Formula & System & Theory & Remark & Fermi level above the amorphous InGaZnO₄ VBM at which charge states +4 and +1 have equal formation energy [eV] \\
\hline
C_O substitutional defect near the amorphous SiO₂–amorphous InGaZnO₄ interface, model 2 & 1.7 Å into the amorphous SiO2 from interface 1 & HISS & one site in one model; includes a wider rearrangement of the stack; an unsure charge correction; the same calculation in HSE06 missed its lab check & 2.42 \\